Task: estimate the rev-vdW-DF2 result for Co(CH2CHCH2)(CO)3 adsorbed on Al/Co-terminated CoAl(110) precovered with 6.3 CH3 per nm² (1.6 nm² cell) (remark: the program warned about an electronic state).
Answer: longest Co–C bond in the adsorbed species 2.12 angstrom, maximum C-C bond length within the adsorbate 1.42 angstrom and longest C–O bond in the adsorbed species 1.16 angstrom

Q: What does r²SCAN+rVV10 give for Mo(CO)6 adsorbed on a full inhibitor layer of 1,2,4-triazole (bound by triazole + NH2* → C2H2N3* + NH3; 3.4 per nm²) on amorphous Si3N4 with 4.3 NH2 and 4.3 NH per nm² (1.16 nm² cell) (remark: not checked against measurements; one patch of a glass that a learned potential made; the slab has a lower form)?
A: The adsorption energy for molecular (undissociated) adsorption, negative if favorable is -0.66 eV.

Task: estimate the transition-state theory on optB88-vdW//r²SCAN+rVV10 result for the reaction O-H* + Mo(PhEt)2 → O-Mo(PhEt)(PhEt·H)* (Mo(PhEt)2 = bis(ethylbenzene)molybdenum) on amorphous Ta2O5 with 4.7 OH per nm² (1.27 nm² cell, gas at 10 Pa) (remark: r2SCAN+rVV10 missed its lab check on sticking probabilities; a lower path may exist; crowded by its periodic images; one patch of a glass that a learned potential made; the path runs on past a lower product; the product can fall back, so it assumes a further step that takes 1 s; the slab has a lower form).
Answer: log10 of the net rate per site in s⁻¹ at 150 °C, ignoring competing reactions -6.2, log10 of the net rate per site in s⁻¹ at 250 °C, ignoring competing reactions -5.7, log10 of the net rate per site in s⁻¹ at 350 °C, ignoring competing reactions -7.1 and log10 of the net rate per site in s⁻¹ at 450 °C, ignoring competing reactions -8.2

Q: What does PBEsol (partly with r²SCAN force constants) + T-matrix and Boltzmann transport give for an In-for-Al substitution in alpha-Al2O3 (neutral, 1e20 defects/cm³, averaged over directions) (remark: the same calculation in r2SCAN missed its lab check)?
A: The phononic thermal conductivity k_ph at 200 K is 43.7 W/m·K, the phononic thermal conductivity k_ph at 400 K is 20.3 W/m·K and the phononic thermal conductivity k_ph at 600 K is 13.8 W/m·K.

Task: estimate the r²SCAN+rVV10 result for Bi adatom on free-standing graphene with a divacancy (remark: this method missed its lab check).
Answer: adsorption energy at the most stable site, relative to the isolated atom (positive = bound) 3.17 eV, relative energy of the permeation transition state (reference: isolated atom) -0.65 eV, adsorption energy at the most stable site relative to bulk Bi, negative if more stable than the bulk -0.62 eV, transition-state energy for passing through the sheet, relative to bulk Bi 1.89 eV, ΔE_min (ref. adatom on pristine sheet) -2.99 eV and energy at the top of the pass-through path measured from the adatom state on the pristine monolayer -0.48 eV

Q: What does DFT (r2SCAN) give for an O atom (bonded to 3 In and 1 Zn; 2.58 Å from the defect) at an O vacancy holding two H (charge +2; as one H on metal and a hydroxyl; the missing O was bonded to 1 In, 1 Ga and 1 Zn; nearest metals Zn at 1.7 Å, Ga at 2.0 Å, In at 2.8 Å, Zn at 3.3 Å and Zn at 3.3 Å) in amorphous indium gallium zinc oxide with an atomic ratio of In:Ga:Zn = 5:1:6 (remark: not checked against measurements; a learned potential made the glass; without the cell's charged background, about 0.2 eV higher per unit of positive charge; with the core hole its sign may differ)?
A: The initial-state ΔBE(O 1s) vs. the O mean in the defect-free film is 0.88 eV and the defect-induced initial-state shift in the O 1s binding energy of the same atom is 0.21 eV.

Q: What does r²SCAN + transition-state theory with r²SCAN vibrations give for Al3Ni5 (Cmmm, #65) (0.2 at.% excess Ni, with the a axis shorter than b) (remark: this method missed its lab check on diffusion in compounds; a lower path may exist)?
A: The Arrhenius activation energy of the b-axis mass-transport diffusion coefficient of complete formula units (not a tracer coefficient) at 300 °C is 3.41 eV, the lg(D_∥b/(cm²/s)) for net, non-tracer transport of complete formula units, T = 100 °C is -46.7, the lg(D_∥b/(cm²/s)) for net, non-tracer transport of complete formula units, T = 300 °C is -30.7, the lg(D_∥b/(cm²/s)) for net, non-tracer transport of complete formula units, T = 400 °C is -26.3, the D_0 for net transport of whole formula units (not tracer), ∥ b is 0.2 cm²/s and the b-axis activation volume for net diffusive transport of whole formula units (not tracer diffusion) is 0.80 atomic volumes.

Task: estimate the rev-vdW-DF2//r²SCAN+rVV10 result for the reaction C2H4(g) → C2H4* (addition to dangling bonds; one C atom bonds to each site) at the two atoms of one dimer (bare Si and bare Si) on otherwise Cl-covered Si(001)-2×1 (2.36 nm² cell) (remark: not checked against measurements).
Answer: reactant adsorption energy (negative if bound) -0.96 eV and reaction energy ΔE_r with respect to the isolated reactants -2.39 eV

Q: What does DFT (LDA) give for a stack of MoS2, WS2 and WS2 (bottom to top) in AbA BaB CbC stacking (sites lettered from the bottom, anions in capitals, strained to a common lattice) (remark: not checked against measurements)?
A: The unit-cell parameter is 3.127 angstrom, the electrostatic potential offset between vacuum plateaus (top minus bottom) is 119.6 mV and the 2D polarization P_z (+z upward, normal to the layers) is 1.059 pC/m.

Task: estimate the scalar-relativistic r²SCAN result for a pair of neutral Ar and Pt atoms in vacuum (lowest electronic state found, positive if the Pt end is positive).
Answer: net electric dipole at a pair distance of 1.3 Å 1.37 D, net electric dipole at a pair distance of 1.4 Å 1.07 D, net electric dipole at a pair distance of 1.5 Å 0.72 D, net electric dipole at a pair distance of 1.6 Å 0.36 D, net electric dipole at a pair distance of 1.8 Å -0.25 D and net electric dipole at a pair distance of 2 Å -0.66 D

Task: estimate the ωB97M-V//ωB97X-D3(BJ) result for the gas-phase dissociation ZrCl2(OEt)⁻ → ZrCl2 + OEt⁻ (remark: not checked against measurements).
Answer: ΔE_diss(0 K) 4.62 eV

Q: What does scalar-relativistic r²SCAN give for a pair of neutral W and Pt atoms in vacuum (lowest electronic state found, positive if the Pt end is positive)?
A: The net electric dipole at a pair distance of 1.6 Å is 0.62 D, the net electric dipole at a pair distance of 1.8 Å is 0.24 D, the net electric dipole at a pair distance of 2 Å is -1.47 D and the net electric dipole at a pair distance of 2.2 Å is -2.11 D.